Computed values

According to GGA-PBE, NaScTe2 (space group I4/mcm, tetragonal) has a CBM effective mass of 0.61 m0.
According to PBE+D4, ordered Ga0.75Al0.25P0.25As0.75 (space group R3m, rhombohedral) has a CBM effective mass of 0.07 m0.
At the GLLB-SC level, AsIPb2 (space group Amm2, orthorhombic) shows a CBM effective mass of 0.18 m0.
According to r2SCAN+rVV10, ordered Ge0.1Si0.9 (space group R3m, rhombohedral) has a CBM effective mass of 0.27 m0.
According to AM05, ordered MgZr0.5Ti0.5O3 (space group Fm-3m, cubic) has a CBM effective mass of 0.28 m0.
At the PW91 level, Fe2O6PbTi (space group R3, rhombohedral) (in the PbFe2SnO6 lattice) (remark: doubtful) shows a CBM effective mass of 4.38 m0.
At the GFN1-xTB (tight binding) level, ordered Ge0.125Si0.875C (space group P3m1, trigonal) (under uniaxial strain of +2% in the [0001] direction) shows a CBM effective mass of 0.60 m0.
According to LDA, GaAlO3 (space group R3c) (+0.5% biaxial strain in the (0001) plane) has a CBM effective mass of 0.35 m0.